DFT results

- baddeleyite-type HfO2, substitutional Ir on the Hf site, charge +2, spin 3/2, about C1 symmetry, nucleus: O with 1 Ir at 1.86 Å and 2 Hf at 2.17 to 2.23 Å, 1.86 Å from the atom with the most spin: PBEsol on HSE06 geometries (remark: the ground state is unsure) a_iso(¹⁷O) -4.59 MHz, ¹⁷O dipolar hyperfine coupling T (A∥ = a_iso + 2T) 7.78 MHz, CQ(¹⁷O) -4.73 MHz, net spin within the atom's Voronoi cell 0.295 electrons